Calculated properties

1. Zn2IrTi [No. 216], tantalum incorporated on the titanium sublattice, 1 in every 8 substituted: DFT-r2SCAN substitution energy 0.65 eV
2. Cu4Ni4Sr3 [No. 121], cobalt incorporated on the copper sublattice, 1 in every 12 substituted: DFT-r2SCAN substitution energy 0.77 eV
3. SnGeSe4, bismuth incorporated on the tin sublattice in a sheet, 1 in every 4 substituted: DFT (LDA) (remark: doubtful: it includes the strain energy of another functional's geometry) substitution energy 0.77 eV
4. ThSrK2Se4 [No. 10], cerium incorporated on the thorium sublattice, 1 in every 4 substituted: r²SCAN+SOC (remark: doubtful: it includes the strain energy of another functional's geometry) substitution energy 0.64 eV
5. ZnLa2Mg [No. 123], hafnium incorporated on the lanthanum sublattice, 1 in every 16 substituted: DFT-PBEsol substitution energy 1.06 eV
6. Ga2Ni3Y [No. 191], calcium incorporated on the yttrium sublattice (6-fold site), 1 in every 6 substituted: r²SCAN+rVV10 substitution energy 0.51 eV
7. Hf2TiSSe5 [P3m1], As substituting for S, 1 in 4: r²SCAN-L (remark: doubtful: it includes the strain energy of another functional's geometry) substitution energy 2.66 eV
8. CaGeO3 perovskite [No. 62], sodium incorporated on the calcium sublattice, 1 in every 8 substituted: SevenNet-l3i5 (machine-learned potential) substitution energy 4.13 eV
9. Zn2Hg2S3Te [No. 6], bromine incorporated on the tellurium sublattice (next to 3 Hg and 1 Zn), 1 in every 4 substituted: DFT-HSE06 substitution energy -0.09 eV
10. Sn5Ag [No. 69], cadmium incorporated on the silver sublattice, 1 in every 4 substituted: DFT-PBEsol substitution energy 0.26 eV
11. In4Ag2Sc [No. 123], gallium incorporated on the indium sublattice, 1 in every 16 substituted: DFT-r2SCAN substitution energy 0.13 eV
12. Cr5Ba5O14 [No. 164], sulfur incorporated on the oxygen sublattice (2-fold site), 1 in every 14 substituted: r²SCAN+rVV10 (remark: not the ground state) substitution energy 2.21 eV
13. Al7AuSr2 [No. 99], gallium incorporated on the aluminum sublattice (site 1 of 5), 1 in every 28 substituted: DFT-HSE06 (remark: doubtful: it includes the strain energy of another functional's geometry) substitution energy -0.29 eV
14. Sc2S3 [No. 70], arsenic incorporated on the sulfur sublattice (site 1 of 2), 1 in every 24 substituted: DFT-HSE06 (remark: doubtful: it includes the strain energy of another functional's geometry) substitution energy 3.32 eV
15. Zn4Mg3O7 [No. 44], calcium incorporated on the magnesium sublattice (site 2 of 2), 1 in every 6 substituted: DFT-HSE06 (remark: doubtful: it includes the strain energy of another functional's geometry) substitution energy 0.10 eV
16. TaZr5N6 [No. 6], sulfur incorporated on the nitrogen sublattice (next to 1 Ta and 5 Zr), 1 in every 12 substituted: r²SCAN+D3(BJ) substitution energy 2.44 eV
17. Cu3Au-type SnNi3, germanium incorporated on the tin sublattice, 1 in every 8 substituted: TM substitution energy -0.18 eV
18. gamma-CuTi-type AgTi, gold incorporated on the titanium sublattice, 1 in every 16 substituted: r²SCAN+SOC (remark: doubtful: it includes the strain energy of another functional's geometry) substitution energy 0.18 eV
19. palmierite-type Nb2Ba3O8 [No. 166], silicon incorporated on the oxygen sublattice (2-fold site), 1 in every 32 substituted: DFT-PBEsol substitution energy 7.97 eV
20. Al3Cu2NiZr3 [No. 157], zinc incorporated on the copper sublattice, 1 in every 6 substituted: r²SCAN+rVV10 substitution energy -0.19 eV
21. VSc3O7 [No. 20], molybdenum incorporated on the vanadium sublattice, 1 in every 4 substituted: DFT (LDA) (remark: doubtful: it includes the strain energy of another functional's geometry) substitution energy 1.97 eV
22. Co3La3Sb [No. 176], bismuth incorporated on the antimony sublattice, 1 in every 4 substituted: DFT-HSE06 (remark: doubtful: the cells may be in different spin or electronic states, so their differences needn't come from the stated change) substitution energy 0.16 eV
23. NaGeSb [No. 186], silicon incorporated on the antimony sublattice, 1 in every 8 substituted: vdW-DF3-opt2 (remark: doubtful: it includes the strain energy of another functional's geometry) substitution energy 0.65 eV
24. NiMg2O4 [No. 74], copper incorporated on the nickel sublattice, 1 in every 4 substituted: DFT-r2SCAN substitution energy 1.85 eV
25. In2YCsCl6 [No. 146], mercury incorporated on the indium sublattice (site 2 of 2), 1 in every 6 substituted: DFT-r2SCAN (remark: doubtful: it includes the strain energy of another functional's geometry) substitution energy 1.55 eV
26. TaSi2 [P3212], Ti substituting for Si, 1 in 18: DFT-r2SCAN substitution energy 0.84 eV
27. SnTe2 [No. 186], sulfur incorporated on the tellurium sublattice (site 1 of 2), 1 in every 16 substituted: rVV10 (remark: doubtful: it relaxed to a cell whose proportions differ from the given one's by over 8%) substitution energy -0.27 eV
28. Pt10Na3Si5 [No. 155], silver incorporated on the platinum sublattice (site 1 of 3), 1 in every 20 substituted: DFT-r2SCAN substitution energy 0.58 eV
29. AgRbO2 [No. 15], selenium incorporated on the oxygen sublattice, 1 in every 16 substituted: DFT-PBEsol substitution energy 1.17 eV
30. AlHg2AgTe4 [No. 121], gallium incorporated on the mercury sublattice, 1 in every 8 substituted: r²SCAN+D4 (remark: doubtful: it includes the strain energy of another functional's geometry) substitution energy 0.10 eV
31. AgPt2Se4 [No. 141], antimony incorporated on the platinum sublattice, 1 in every 8 substituted: MS-PBEl (remark: doubtful: it includes the strain energy of another functional's geometry) substitution energy 0.89 eV
32. Zn2Cd4STe5 [No. 1], magnesium incorporated on the zinc sublattice (site 1 of 2), 1 in every 6 substituted: DFT-HSE06 substitution energy -0.87 eV